According to HSE06, a (1 1 0)-oriented Ag<sub>3</sub>PdSc<sub>4</sub> surface [P4/mmm] (9.4 Å thick film) (remark: doubtful: the k-mesh, or the interpolation on it, may be too coarse) has a density of states within about 0.2 eV of the Fermi level of 0.622 states/eV per atom. At the r2SCAN level, Zn substituting for Fe in calcite-type FeBO3 [R-3c] (1 in 8) shows a net spin moment of the cell of 4 μB and a largest spin moment on one atom of 3.931 μB. According to PBEsol, a substitutional Co impurity at the Pb site (site 1 of 2) in lead(II,IV) oxide (Pb<sub>3</sub>O<sub>4</sub>) [Pbam] (substitution level 1/12) (remark: doubtful) has a calculated widest gap near the Fermi level of 0.306 eV. Measurements on undoped Pb3O4 (red lead, P42/mbc) find a band gap of 2.25 eV. According to WC, a substitutional Cr impurity at the Ti site in HfNTi<sub>2</sub> [Cmmm] (substitution level 1/18) (remark: doubtful: it includes the strain energy of another functional's geometry) has a substitution energy of 1.20 eV. According to HSE06, a neutral missing Ge atom (5-fold site) in Ge<sub>3</sub>La<sub>2</sub>Pd<sub>4</sub>Si [P-4m2] (vs. pure elements, 30 atoms/cell) (remark: doubtful: it includes the strain energy of another functional's geometry) has a formation energy of 2.38 eV. At the HSE06 level, Pt substituting for Zn in zinc-blende ZnSe [F-43m] (1 in 16) shows a net spin moment of the cell of 2 μB and a largest spin moment on one atom of 0.955 μB. At the r2SCAN level, Y2Pt3Cu [P63/mmc] shows a lattice constant a of 5.494 Å, a lattice constant c of 8.292 Å, a density of 12.67 g/cm³, a mean distance to the nearest neighbour of 2.742 Å and a shortest distance between two atoms of 2.608 Å. At the LDA level, BaPSc [P4/nmm] shows a density of states within about 0.2 eV of the Fermi level of 1.055 states/eV per atom.